{"formula": "(101)-oriented alpha-cristobalite SiO₂ with 4.9 Q3 Si-OH surface sites per nm²", "case": "band of the torsion of OH bonded to Si (one mode per cell) at the reacting site after the step O-MoCl4* + SiH4 → O-MoHCl3* + SiH3Cl (earlier: MoCl5 binds at O-H and loses Cl as HCl), in-plane cell area of 1.6 nm²", "xc": "rev-vdW-DF2", "remark": "not checked against measurements; the product may have lower forms", "infrared intensity (per cell, field normal to the surface) [km/mol]": 2.9}
{"formula": "adsorbate-free Si(001)-(2x1)", "case": "band of the bend of SiH bonded to Ge and two Si (2 modes per cell) at the reacting site after the step SiH3Cl(g) → SiH2Cl* + H* (at the two atoms of one dimer (bare Si and bare Ge)), in-plane cell area of 2.4 nm²", "xc": "rev-vdW-DF2", "remark": "not checked against measurements; the product may have lower forms", "infrared intensity (per cell, field normal to the surface) [km/mol]": 0.3}